Computed values

| Crystal | Symmetry | Case | Method | Remark | Result |
|---|---|---|---|---|---|
| Zr3Ni4Ge2Si2 | C2/m | - | DFT-PBEsol | doubtful: it relaxed to a cell whose proportions differ from the given one's by over 8% | density of states within about 0.4 eV of the Fermi energy 0.409 states/eV per atom |
| AuBi<sub>2</sub>As | R3m | tin replacing bismuth (site 1 of 2), Sn doping level: 25% | r2SCAN+SOC | - | density of states within about 0.4 eV of the Fermi energy 0.425 states/eV per atom |
| TaSn<sub>2</sub> | P3<sub>2</sub>12 | lead replacing tin, sublattice concentration 1/18 | hybrid DFT (HSE06) | - | density of states within about 0.4 eV of the Fermi energy 0.350 states/eV per atom |
| MgMoPt<sub>6</sub> | P4/mmm | cadmium replacing magnesium, sublattice concentration 1/4 | OFR2 | - | density of states within about 0.4 eV of the Fermi energy 0.693 states/eV per atom |
| HfNiCuIn | F-43m | scandium replacing hafnium, sublattice concentration 1/8 | OFR2 | doubtful: the average over energy may be far from the value at the Fermi level itself, and can even change the other way | density of states within about 0.4 eV of the Fermi energy 0.467 states/eV per atom |
| Ta<sub>2</sub>NbWC<sub>2</sub> | P3m1 | - | hybrid DFT (HSE06) | - | density of states within about 0.4 eV of the Fermi energy 0.276 states/eV per atom |
| ordered W<sub>0.5</sub>Mo<sub>0.5</sub>Ge<sub>0.5</sub>Si<sub>1.5</sub> | P4/mmm | - | HISS | - | density of states within about 0.4 eV of the Fermi energy 0.061 states/eV per atom |
| Fe<sub>11</sub>Co<sub>2</sub>Pt<sub>2</sub>Ni | Pmm2 | gallium replacing iron (site 5 of 7), sublattice concentration 1/22 | DFT-PBEsol | - | density of states within about 0.4 eV of the Fermi energy 0.874 states/eV per atom; spin polarisation near the Fermi level -51.38 %; total spin moment m<sub>s</sub> of the cell 65.41 μ_B; maximum spin magnetic moment on a single atom 2.791 μ_B |
| Ag2Al | Cm | neutral Ag vacancy (site 3 of 4), 36-atom cell | DFT (r2SCAN) | - | density of states within about 0.4 eV of the Fermi energy 0.273 states/eV per atom |
| La<sub>2</sub>Ir<sub>3</sub>CuP<sub>4</sub> | P-4m2 | - | DFT (r2SCAN) | - | density of states within about 0.4 eV of the Fermi energy 0.412 states/eV per atom |
| SnZrNb2S8 | P3m1 | Al substituting for Sn, 1 in 4 | DFT (LDA) | - | density of states within about 0.4 eV of the Fermi energy 0.425 states/eV per atom |
| RbCuTe3 | C2/c | Cd substituting for Cu, 1 in 6 | rev-vdW-DF2 | - | density of states within about 0.4 eV of the Fermi energy 0.386 states/eV per atom |